DFT results

Crystal & System & Theory & Remark & ¹⁷O quadrupole coupling constant (C_Q) [MHz] \\
\hline
a-InGaZnO$_4$ (cooling rate 3 K/ps) & O atom (bonded to 1 In, 1 Ga and 2 Zn at 1.88 to 2.27 Å), quenched, defect-free, sample ID 7 & LAK on r²SCAN geometries & such values missed their lab check; a learned potential made the glass & -2.76 \\